First-principles data

* TiMoGe (Pnma): WC average DOS within approximately ±0.4 eV of the Fermi level 0.562 states/eV per atom
* Ba2ZnSi3 (Fmmm), Al_Zn defect, 1 in every 4 substituted: r²SCAN+SOC average DOS within approximately ±0.4 eV of the Fermi level 0.400 states/eV per atom
* NbNi3 (R-3m): r²SCAN average DOS within approximately ±0.4 eV of the Fermi level 0.766 states/eV per atom
* LaScNi2Ga2 (P-3m1), neutral Sc vacancy, 24-atom cell: r²SCAN+rVV10+SOC average DOS within approximately ±0.4 eV of the Fermi level 0.754 states/eV per atom
* HfCoAl5 (P4/mmm), neutral Hf_Al defect (12-fold site), 28 atoms/cell: HSE12s average DOS within approximately ±0.4 eV of the Fermi level 0.292 states/eV per atom
* InAu2Sb (P4/mmm), Ge substituting for Sb, 1 in 8: WC average DOS within approximately ±0.4 eV of the Fermi level 0.419 states/eV per atom
* HfNbCoSi2 (C2/m), Ga substituting for Si (next to 3 Co, 4 Hf, 1 Nb and 1 Si), 1 in 12: r²SCAN average DOS within approximately ±0.4 eV of the Fermi level 0.562 states/eV per atom
* SrCu4As2 (P42/mnm), Mg_Cu defect, 1 in every 16 substituted: LDA average DOS within approximately ±0.4 eV of the Fermi level 0.254 states/eV per atom